* dehydroxylated α-quartz SiO2(0001) with a siloxane-bridge termination, gain peak (mostly the rock of CH3 bonded to N) in the infrared difference spectrum (after less before, reacting groups only, field normal to the surface, 20 cm-1 line width) of the step SiMe3(NMe2) → SiMe3* + NMe2*, lateral cell size 1.4 nm²: r2SCAN+rVV10 (remark: not checked against measurements; the product may have lower forms) infrared intensity gained (per cell, as that of one line of the same height) 23 km/mol